Computed values

| compound | space group | system | functional | remark | result |
|---|---|---|---|---|---|
| ordered Hf0.5Zr0.5O2 | Pc | complex of a W dopant on a Hf site and a Hf vacancy defect, alloy with ordered site occupancy | HSE | W_Hf–v_Hf(-4) may not be converged; W_Hf–v_Hf can rearrange into a lower defect; v_Hf can rearrange into a lower defect; a level of W_Hf–v_Hf may be missing | pairing energy (W_Hf^0 + v_Hf^-4 -> (W_Hf–v_Hf)^-4, positive = bound) 0.05 eV |
| wurtzite ZnO | P63mc | Li on Zn's site next to S on O's site | r²SCAN | Li_Zn probably holds its hole too weakly here | pairing energy (Li_Zn^-1 + S_O^0 -> (Li_Zn–S_O)^-1, positive = bound) 0.02 eV |
| baddeleyite (zirconia) | - | complex of a Ca dopant on a Zr site and a Hf dopant on a Zr site | HSE | the host may rearrange around Ca_Zr–Hf_Zr(0); the host may rearrange around Ca_Zr(0) | pairing energy (Fermi level at the host's own trapped hole's level, positive = bound) 0.00 eV; pairing energy (neutral defects, positive = bound) 0.00 eV |
| zinc-blende cadmium telluride | - | complex of an As dopant on a Te site and an As dopant on a Te site | HSE | a lower state of As_Te–As_Te(-1) may be missing | pairing energy (As_Te^-1 + As_Te^0 -> (As_Te–As_Te)^-1, positive = bound) 0.12 eV |
| m-hafnium oxide | - | complex of a Lu dopant on a Hf site and a Sr dopant on a Hf site | PBE0 | the host may rearrange around Lu_Hf–Sr_Hf(+2); the host may rearrange around Sr_Hf(+2) | pairing energy (Lu_Hf^0 + Sr_Hf^+2 -> (Lu_Hf–Sr_Hf)^+2, positive = bound) 0.26 eV |
| HfSiO4 | I41/amd | P on Si's site next to a vacancy of Si | HSE | P_Si–v_Si can rearrange into a lower defect; v_Si(0) can rearrange into a lower defect; v_Si can rearrange into a lower defect | pairing energy (neutral defects, positive = bound) 4.73 eV |
| zinc-blende gallium phosphide | F-43m | complex of a Ga vacancy defect and H at an interstitial site | HSE | v_Ga can rearrange into a lower defect | pairing energy (v_Ga^-1 + H_i^+1 -> (v_Ga–H_i)^0, positive = bound) 2.19 eV; pairing energy (v_Ga^-2 + H_i^+1 -> (v_Ga–H_i)^-1, positive = bound) 2.50 eV; pairing energy (v_Ga^-3 + H_i^+1 -> (v_Ga–H_i)^-2, positive = bound) 2.84 eV |
| β-Si3N4 | P63/m | P on Si's site next to a vacancy of Si | r²SCAN | the host may rearrange around P_Si–v_Si(-2); P_Si–v_Si can rearrange into a lower defect; v_Si can rearrange into a lower defect | pairing energy (P_Si^+1 + v_Si^-3 -> (P_Si–v_Si)^-2, positive = bound) 2.28 eV |